OH-terminated α-cristobalite SiO$_2$(101) with 4.9 single Si-OH groups per nm², band of the bend of OH bonded to Si (mixed with the Si-O stretch of OH bonded to Si; motion of the slab's own bonds; the lower in wavenumber of 2 such; 3 modes per cell) at the reacting site after the step B-O-H* + HfCl4 → B-O-HfCl3* + HCl (earlier: BCl3 binds at O-H and loses Cl as HCl, then H2O replaces the grafted group's Cl with OH, releasing HCl (twice)), 1.6 nm² per periodic cell by rev-vdW-DF2 (remark: such values missed their lab check in r2SCAN+rVV10; the product may have lower forms) → intensity-weighted harmonic frequency ΣI_iω_i/ΣI_i 864 cm^-1
a-HfO$_2$ surface at a coverage of 6.7 OH/nm², band of the antisymmetric Hf-O stretch of O bonded to three Hf (mixed with the skeletal bend at Hf bonded to two Cl and four O; Hf-O stretch of O bonded to two Hf; one mode per cell) at the reacting site after the step O-H* + O-HfCl3* → (O)2HfCl2* + HCl (earlier: HfCl4 binds at O-H and loses Cl as HCl), 1.2 nm² per periodic cell by r2SCAN+rVV10 (remark: such values missed their lab check in r2SCAN+rVV10; one small patch, and a learned potential made the glass; the product may have lower forms) → ν̃_harm 742 cm^-1, harmonic frequency with H replaced by D 743 cm^-1
β-Si$_3$N$_4$(0001) surface terminated with 6.0 NH$_2$ and 6.0 NH per nm², band of the symmetric N-H stretch of weakly hydrogen-bonded NH2 bonded to Hf and Si (one mode per cell) at the reacting site after the step N-H* + HfBr4 → N-HfBr3* + HBr, 1.5 nm² per periodic cell by r2SCAN+rVV10 (remark: such values missed their lab check in r2SCAN+rVV10; the product may have lower forms) → ν̃_harm 3427 cm^-1, harmonic frequency with H replaced by D 2479 cm^-1
α-Al$_2$O$_3$(0001) (hydroxylated, bridging OH: 15.3 nm⁻²), band of the Mo-Cl stretch of Cl bonded to Mo (3 modes per cell) at the reacting site after the step O-H* + MoCl5 → O-MoCl4* + HCl, 1.4 nm² per periodic cell by PBEsol (remark: such values missed their lab check in r2SCAN+rVV10; the product may have lower forms; less sure, as it couples to atoms that were held) → intensity-weighted harmonic frequency ΣI_iω_i/ΣI_i 353 cm^-1
otherwise H-passivated (110) surface of Si, band of the antisymmetric deformation of SiH3 bonded to Si (2 modes per cell) at the reacting site after the step Si2H6(g) → Si2H5* + H* (at two bonded surface atoms (bare Si and bare Ge)), 1.3 nm² per periodic cell by PBEsol (remark: the product may have lower forms) → intensity-weighted harmonic frequency ΣI_iω_i/ΣI_i 887 cm^-1
alpha-GaN, (Si$_{\mathrm{Ga}}$–Mg$_{\mathrm{Ga}}$) defect complex, charge 0, C1 symmetry, local vibrational mode: the 4th highest of 9, mainly a stretch of N-Si by r2SCAN (remark: may lie within the host's longitudinal optical band) → ν$_{harm}$ 757 cm^-1, harmonic wavenumber for ²⁸Si → ³⁰Si isotopic substitution at the Si atom of the defect 753 cm^-1
4H-SiC in P6$_3$mc, No. 186, (V$_{\mathrm{Si}}$–C$_{\mathrm{Si}}$) defect complex, 4H polytype, charge -2, Cs symmetry, local vibrational mode: the 2nd highest of 4 found about its light atoms, mostly of atoms other than the defect's C, in a phonon gap by HSE06 at r2SCAN's lattice (remark: its lab check passed, but had no case like this; the ground state's spin is unsure; further local modes may be missing) → ν$_{harm}$ 707 cm^-1
bare Mo(110), band of the in-plane vibration of H bonded to three Mo (the lower in wavenumber of 2 such; one mode per cell) at the reacting site before the step C5H5* + H* → CpH (earlier: CpH dissociates at a bond to H), 1.1 nm² cell by r2SCAN+rVV10 (remark: such values missed their lab check in r2SCAN+rVV10) → ν̃_harm 763 cm^-1, harmonic frequency with H replaced by D 540 cm^-1
a-InGaZnO$_4$ surface at a coverage of 6.9 OH/nm², band of the bend of OH bonded to Ga and In (the highest in wavenumber of 3 such; one mode per cell) at the reacting site after the step O-H* + O-SiH2(NEt2)* → (O)2SiH2* + HNEt2 (earlier: SiH2(NEt2)2 binds at O-H and loses NEt2 as HNEt2), 1.2 nm² per periodic cell by rev-vdW-DF2 (remark: such values missed their lab check in r2SCAN+rVV10; one small patch, and a learned potential made the glass; the product may have lower forms) → ν̃_harm 1064 cm^-1